Simulation summary

reactant complex of the gas-phase reaction Ti(N(CH3)2)4 + cyclo[NHSiH2NHSiH2] → Ti(NHSiH2NHSiH2N(CH3)2)(N(CH3)2)3, singlet; second reactant: a molecular model of a silazane ring of two Si; surface modeled: silicon nitride / ωB97X-D3(BJ) / length of the additional Ti-Si bond between the two reactants: 2.73 Å / Ti–Si Mayer BO (additional inter-reactant bond): 0.23 / length of the additional Ti-H bond between the two reactants: 1.86 Å / Ti–H Mayer BO (additional inter-reactant bond): 0.39 / sum of Hirshfeld charges on the atoms of the first reactant: 0.10 e